{"compound": "OH-covered SiO₂ (101) surface (α-cristobalite model) with 4.9 (Si-O)3Si-OH groups per nm²", "system": "etch step H(g) → H (on its neighbour O), with none of the surface's bonds parted, though O-Si is stretched to 2.3 Å (the first reaction of H• near the Si-O back bond of (*O)2(*S)SiF; S in place of one of the site's O neighbours), 1.63 nm² cell", "method": "transition-state theory on ωB97M-V//r2SCAN+rVV10", "remark": "r2SCAN+rVV10 missed its lab check on barriers; another bond may react more easily; semilocal DFT tends to lower or remove radicals' barriers", "base-10 logarithm of the forward rate per unoccupied site in s⁻¹, from the gas at 1 Torr, 25 °C": -25.6, "base-10 logarithm of the forward rate per unoccupied site in s⁻¹, from the gas at 1 Torr, 250 °C": -12.5, "base-10 logarithm of the forward rate per unoccupied site in s⁻¹, from the gas at 1 Torr, 600 °C": -5.5}
{"compound": "hydrogen-terminated germanium (111) with one Ge-H bond per top-layer atom", "system": "etch step (*Ge)3Ge(CH3) + H2O(g) → (*Ge)2Ge(CH3)(OH) + *GeH (H2O breaking the Ge-Ge back bond), 1.25 nm² cell", "method": "transition-state theory on HSE06-D3(BJ)//r2SCAN+rVV10", "remark": "r2SCAN+rVV10 missed its lab check on barriers", "log10 of the forward rate per vacant site (s⁻¹) from the gas at a reactant partial pressure of 1 Torr and 25 °C": -33.6, "log10 of the forward rate per vacant site (s⁻¹) from the gas at a reactant partial pressure of 1 Torr and 250 °C": -18.5, "log10 of the forward rate per vacant site (s⁻¹) from the gas at a reactant partial pressure of 1 Torr and 600 °C": -10.3, "log10(k/s⁻¹) for barrier crossing from the adsorbed state at 25 °C": -27.8}
{"compound": "otherwise H-saturated Si(001)(2×1)", "system": "reaction SiH3Cl(g) → SiH2Cl* + H* (dissociative adsorption) at neighbouring atoms of two dimers in one row (bare Si and bare Si), 2.36 nm² cell", "method": "transition-state theory on RPBE//r2SCAN+rVV10", "remark": "r2SCAN+rVV10 missed its lab check on barriers; a barrierless path may exist", "log10 of the rate in s⁻¹ per unoccupied site for gas-phase reactant at 1 Torr crossing the barrier at 400 °C": 1.6, "log10 of the rate in s⁻¹ per unoccupied site for gas-phase reactant at 1 Torr crossing the barrier at 600 °C": 1.9, "log10 of the rate in s⁻¹ per unoccupied site for gas-phase reactant at 1 Torr crossing the barrier at 800 °C": 2.1, "log10 of the rate in s⁻¹ per unoccupied site for gas-phase reactant at 1 Torr crossing the barrier at 1000 °C": 2.3}